DFT results

HSE06 run on 2H-AgInO₂ (P6₃/mmc) finished: calculated band gap = 1.67 eV; vs lab value: AgInO2 (α, delafossite, R-3m): band gap 1.92 eV
HSE06 run on ScNiAs (F-43m), -1% biaxial strain in the (001) plane finished: calculated band gap = 0.69 eV
r2SCAN run on hexagonal CrSi₂, (0001) biaxial strain, ε = -2% finished: total energy per atom referenced to zero strain = 14.49 meV atom⁻¹, avg. in-plane stress (+ = tension) = -10.47 GPa
HSE06 run on arsenopyrite-type FeAsTe finished: calculated band gap = 1.67 eV
r2SCAN run on AlNbO₄ (P2/c), (100) biaxial strain, ε = +2% finished: volume = 10.2 A^3/atom
PBEsol run on ScAlN₂ (R3̄m), under +6.75% shear between [11̄00] and [112̄0] finished: calculated band gap = 0.54 eV
HSE06 run on CsClF₆ (R3̄m), uniaxially strained by -1% along [112̄0] finished: calculated direct band gap = 4.722 eV
mBEEF run on ZrTiAgIn (P4mm) (remark: doubtful: it includes the strain energy of another functional's geometry) finished: formation enthalpy = -0.18 eV per atom
r2SCAN run on In2Au4PBi (I4/mmm) finished: G_VRH = 14.04 GPa, Young's modulus (Voigt–Reuss–Hill average) = 39.87 GPa, Hill-averaged Poisson ratio = 0.420
HSE06 run on Cs₂Sr₂PBi (P4mm) finished: calculated band gap = 1.53 eV
LDA run on Pd₃Si (Pm3̄m), lattice parameters set to Ni₃Si values finished: density of states N(E) averaged over approximately E_F ± 0.2 eV = 0.240 states/eV per atom, Fermi-surface average of v_F = 3.570 10⁵ m/s
PBEsol run on Mg₂Zn₂Se₃Te (Cm) (remark: without LO-TO splitting) finished: highest phonon wavenumber at q = 0 (without LO–TO splitting) = 301 cm⁻¹